DFT results

1. Sn2Te3 (P1), -0.5% biaxial strain in the (001) plane: HSE06 longest Sn–neighbour distance in the first coordination sphere 3.729 Å, strain perpendicular to the (001) plane 0.163 %